According to r2SCAN ΔSCF, an In atom (with a share of the trapped electrons; neighbours O at 2.20, 2.22 and 2.24 Å; nearest metal Zn at 2.96 Å; 3.88 Å from the defect) at interstitial H (charge -1; as a hydroxyl; nearest metals Zn at 2.3 Å, Ga at 2.3 Å, In at 2.5 Å, Ga at 2.8 Å and In at 2.8 Å) in amorphous phase of InGaZnO<sub>4</sub> (3 K/ps quench) (remark: not checked against measurements; a learned potential made the glass; it may ionize in a larger cell; metals trap two of the electrons, and in HSE06 such forms are almost never as stable as charge +1; without the cell's charged background, about 0.2 eV higher per unit of positive charge) has an In 3d binding energy relative to the average for indium in the defect-free film of -0.50 eV.